{"compound": "polar orthorhombic (Pca21) Hf0.5Zr0.5O2 with Sr on 3.12% of the cation sites and compensating vacancies on 1.56% of the O sites", "system": "(111) film with ε_xx = ε_yy = 0% in the film plane, one Zr16Hf15SrO63 SQS supercell, all polar units switched together via the tetragonal phase", "method": "r²SCAN", "remark": "not checked against measurements", "ferroelectric switching barrier [meV per formula unit]": 57.3, "energy of the switched state relative to the initial state, with the dopant sites unchanged [meV per formula unit]": 28.6, "half of the polarisation reversal 2P_s along the c-axis [μC/cm²]": 47.1}
{"compound": "Li and Ta co-doped wurtzite AlN (8.33% and 8.33% of cation sites, respectively)", "system": "zero stress, single Al40Li4Ta4N48 SQS, homogeneous polarization switching via the nonpolar h-BN-like phase", "method": "r²SCAN", "remark": "not checked against measurements", "ferroelectric switching barrier [meV per formula unit]": 89.2, "energy of the switched state relative to the initial state, with the dopant sites unchanged [meV per formula unit]": -7.7, "half of the polarisation reversal 2P_s along the c-axis [μC/cm²]": 119.5}
{"compound": "Na and Y co-doped wurtzite ZnO (8.33% and 8.33% of cation sites, respectively)", "system": "zero external stress, single Zn40Na4Y4O48 SQS cell, lowest-lying free (unconstrained) switching path found, 48-f.u. cell", "method": "r2SCAN+rVV10", "remark": "not checked against measurements", "ferroelectric switching barrier [meV per formula unit]": 42.7}
{"compound": "polar orthorhombic (Pca21) HfO2 with Si on 6.25% of the cation sites and Sn on 6.25% of the cation sites", "system": "stress-free, one Hf28Si2Sn2O64 SQS, homogeneous ferroelectric reversal, oxygen shifting across the cation planes via the Pbcm phase", "method": "r2SCAN+rVV10", "remark": "not checked against measurements; the polar phase is strongly distorted", "ferroelectric switching barrier [meV per formula unit]": 176.7, "energy of the switched state relative to the initial state, with the dopant sites unchanged [meV per formula unit]": 3.9, "half of the polarisation reversal 2P_s along the c-axis [μC/cm²]": 88.4}
{"compound": "Zn and Zr co-doped wurtzite GaN (8.33% and 8.33% of cation sites, respectively)", "system": "(0001) film, +2% biaxial strain, one Ga40Zn4Zr4N48 SQS, lowest-barrier unconstrained switching path found, 48 f.u.", "method": "r²SCAN", "remark": "not checked against measurements", "ferroelectric switching barrier [meV per formula unit]": 90.3}
{"compound": "Ca and Hf co-doped wurtzite Al0.75Sc0.25N (4.17% and 4.17% of cation sites, respectively)", "system": "zero stress, single Al32Sc12Hf2Ca2N48 SQS, homogeneous polarization switching via the nonpolar h-BN-like phase", "method": "PBEsol", "remark": "not checked against measurements", "ferroelectric switching barrier [meV per formula unit]": 70.6, "energy of the switched state relative to the initial state, with the dopant sites unchanged [meV per formula unit]": 17.2, "half of the polarisation reversal 2P_s along the c-axis [μC/cm²]": 108.0}
{"compound": "polar orthorhombic (Pca21) Hf0.5Zr0.5O2 with Ga on 12.5% of the cation sites and compensating vacancies on 3.12% of the O sites", "system": "(001) film with ε_xx = ε_yy = -2% in the film plane, one Hf14Zr14Ga4O62 SQS supercell, all polar units switched together via the tetragonal phase", "method": "r²SCAN", "remark": "not checked against measurements; the tetragonal structure is distorted", "ferroelectric switching barrier [meV per formula unit]": 99.7, "energy of the switched state relative to the initial state, with the dopant sites unchanged [meV per formula unit]": 74.1, "half of the polarisation reversal 2P_s along the c-axis [μC/cm²]": 44.2}
{"compound": "GaN (wurtzite), Lu content 33.3% of cation sites", "system": "(0001) film, -1% biaxial strain, one Ga32Lu16N48 SQS, lowest-barrier unconstrained switching path found, 48 f.u.", "method": "HSE06 on r2SCAN+rVV10 geometries", "remark": "not checked against measurements", "ferroelectric switching barrier [meV per formula unit]": 69.9}
{"compound": "BeO (wurtzite), Zn content 8.33% of cation sites", "system": "zero external stress, single Be44Zn4O48 SQS cell, lowest-lying free (unconstrained) switching path found, 48-f.u. cell", "method": "LDA", "remark": "not checked against measurements", "ferroelectric switching barrier [meV per formula unit]": 58.2}
{"compound": "Mg and Ge co-doped wurtzite AlN (8.33% and 8.33% of cation sites, respectively)", "system": "zero external stress, single Al40Mg4Ge4N48 SQS cell, lowest-lying free (unconstrained) switching path found, 48-f.u. cell", "method": "LDA", "remark": "not checked against measurements", "ferroelectric switching barrier [meV per formula unit]": 88.7}
{"compound": "polar orthorhombic (Pca21) ZrO2 with Y on 6.25% of the cation sites and Mo on 3.12% of the cation sites", "system": "zero stress, single Zr29Y2MoO64 SQS, homogeneous polarization switching via the tetragonal phase", "method": "r2SCAN+rVV10", "remark": "not checked against measurements", "ferroelectric switching barrier [meV per formula unit]": 27.8, "energy of the switched state relative to the initial state, with the dopant sites unchanged [meV per formula unit]": -6.0, "half of the polarisation reversal 2P_s along the c-axis [μC/cm²]": 52.4}
{"compound": "polar orthorhombic (Pca21) Hf0.5Zr0.5O2 with Er on 6.25% of the cation sites and compensating vacancies on 1.56% of the O sites", "system": "(111) film at +2% biaxial strain, one quasi-random Hf15Zr15Er2O63 cell, lowest unconstrained path found for polarization reversal in 32 formula units", "method": "LDA", "remark": "not checked against measurements", "ferroelectric switching barrier [meV per formula unit]": 17.1}
{"compound": "polar orthorhombic (Pca21) HfO2 with Mg on 3.12% of the cation sites and Ta on 6.25% of the cation sites", "system": "zero external stress, single Hf29Ta2MgO64 SQS cell, lowest-lying free (unconstrained) switching path found, 32-f.u. cell", "method": "LDA", "remark": "not checked against measurements", "ferroelectric switching barrier [meV per formula unit]": 54.5}
{"compound": "polar orthorhombic (Pca21) HfO2 with Sr on 6.25% of the cation sites and compensating vacancies on 3.12% of the O sites", "system": "(111) film, -2% biaxial strain, one Hf30Sr2O62 SQS, lowest-barrier unconstrained switching path found, 32 f.u.", "method": "r2SCAN+rVV10", "remark": "not checked against measurements; the path passes a structure below both polar states", "ferroelectric switching barrier [meV per formula unit]": 23.7}
{"compound": "polar orthorhombic (Pca21) ZrO2 with La on 6.25% of the cation sites and compensating vacancies on 1.56% of the O sites", "system": "(001) film at -3% biaxial strain, one quasi-random Zr30La2O63 cell, uniform polarization reversal with the polar and spacer layers swapping roles", "method": "r2SCAN+rVV10", "remark": "not checked against measurements", "ferroelectric switching barrier [meV per formula unit]": 54.5, "energy of the switched state relative to the initial state, with the dopant sites unchanged [meV per formula unit]": 47.4, "half of the polarisation reversal 2P_s along the c-axis [μC/cm²]": 58.3}
{"compound": "polar orthorhombic (Pca21) ZrO2 with Be on 3.12% of the cation sites and compensating vacancies on 1.56% of the O sites", "system": "(111) film at +2% biaxial strain, one quasi-random Zr31BeO63 cell, uniform polarization reversal through the tetragonal structure", "method": "r²SCAN", "remark": "not checked against measurements", "ferroelectric switching barrier [meV per formula unit]": 30.5, "energy of the switched state relative to the initial state, with the dopant sites unchanged [meV per formula unit]": 15.5, "half of the polarisation reversal 2P_s along the c-axis [μC/cm²]": 39.2}
{"compound": "polar orthorhombic (Pca21) Hf0.5Zr0.5O2", "system": "(011) film at -3% biaxial strain, one quasi-random Hf16Zr16O64 cell, lowest unconstrained path found for polarization reversal in 32 formula units", "method": "HSE06 on r2SCAN+rVV10 geometries", "remark": "not checked against measurements; the path passes a structure below both polar states", "ferroelectric switching barrier [meV per formula unit]": 10.4}
{"compound": "polar orthorhombic (Pca21) Hf0.5Zr0.5O2 with Ge on 3.12% of the cation sites and Ti on 3.12% of the cation sites", "system": "zero stress, single Hf15Zr15GeTiO64 SQS, homogeneous polarization switching via the tetragonal phase", "method": "r²SCAN", "remark": "not checked against measurements", "ferroelectric switching barrier [meV per formula unit]": 37.7, "energy of the switched state relative to the initial state, with the dopant sites unchanged [meV per formula unit]": 3.9, "half of the polarisation reversal 2P_s along the c-axis [μC/cm²]": 46.4}
{"compound": "Mg and W co-doped wurtzite AlN (37.5% and 12.5% of cation sites, respectively)", "system": "zero external stress, single Al24Mg18W6N48 SQS cell, lowest-lying free (unconstrained) switching path found, 48-f.u. cell", "method": "r²SCAN", "remark": "not checked against measurements; a structure has almost no gap, so the k-mesh may be too coarse", "ferroelectric switching barrier [meV per formula unit]": 43.7}
{"compound": "polar orthorhombic (Pca21) Hf0.5Zr0.5O2 with Y on 12.5% of the cation sites and compensating vacancies on 3.12% of the O sites", "system": "(001) film, -2% biaxial strain, one Hf14Zr14Y4O62 SQS, lowest-barrier unconstrained switching path found, 32 f.u.", "method": "r²SCAN", "remark": "not checked against measurements", "ferroelectric switching barrier [meV per formula unit]": 53.4}
{"compound": "polar orthorhombic (Pca21) ZrO2 with Er on 6.25% of the cation sites and compensating vacancies on 1.56% of the O sites", "system": "(001) epitaxial film, biaxial strain of +2%, alloy modelled by one Zr30Er2O63 SQS, spatially uniform switching where the spacer layers turn polar and the polar layers turn into spacers", "method": "r²SCAN", "remark": "not checked against measurements; probably an upper bound", "ferroelectric switching barrier [meV per formula unit]": 8.7}
{"compound": "polar orthorhombic (Pca21) HfO2 with Lu on 6.25% of the cation sites and compensating vacancies on 1.56% of the O sites", "system": "(111) epitaxial film, biaxial strain of -2%, alloy modelled by one Hf30Lu2O63 SQS, spatially uniform switching where the spacer layers turn polar and the polar layers turn into spacers", "method": "r²SCAN", "remark": "not checked against measurements", "ferroelectric switching barrier [meV per formula unit]": 60.7, "energy of the switched state relative to the initial state, with the dopant sites unchanged [meV per formula unit]": 15.7, "half of the polarisation reversal 2P_s along the c-axis [μC/cm²]": 52.1}
{"compound": "polar orthorhombic (Pca21) Hf0.5Zr0.5O2 with Tm on 12.5% of the cation sites and compensating vacancies on 3.12% of the O sites", "system": "stress-free, one quasi-random Hf14Zr14Tm4O62 cell, uniform polarization reversal with oxygen crossing the cation planes, through Pbcm", "method": "HSE06 on r2SCAN+rVV10 geometries", "remark": "not checked against measurements", "ferroelectric switching barrier [meV per formula unit]": 192.1}
{"compound": "polar Pca2₁ phase of ZrO2 with 6.25 cat.% V and N on 3.12% of anion sites", "system": "stress-free, one Zr30V2O62N2 SQS, homogeneous ferroelectric reversal, oxygen shifting across the cation planes via the Pbcm phase", "method": "LDA", "remark": "not checked against measurements", "ferroelectric switching barrier [meV per formula unit]": 114.3, "energy of the switched state relative to the initial state, with the dopant sites unchanged [meV per formula unit]": 0.3, "half of the polarisation reversal 2P_s along the c-axis [μC/cm²]": 69.9}